Computed values

With MACE-MPA-0 (machine-learned potential), we obtain for a neutral v_Ta center in Ta2ScBa3O9 in P-3m1 (30-atom cell, from the pure elements) an energy of formation of 10.09 eV.
Calculations on a neutral Co vacancy (site 1 of 13) in Co13Pd in Cm (42-atom cell, Pd-rich) with r²SCAN yield an energy of formation of 1.82 eV.
With r2SCAN+SOC, we obtain for a neutral Zn vacancy (site 4 of 5) in La2Zn7Ga in P-4m2 (30-atom cell, from the pure elements) (remark: doubtful: it includes the strain energy of another functional's geometry) an energy of formation of 1.40 eV.
Calculations on a neutral Pt_i center in Al4Pt4Sr3 in I-42m (33-atom cell, from the pure elements) with HSE (remark: doubtful: it includes the strain energy of another functional's geometry) yield an energy of formation of 0.37 eV.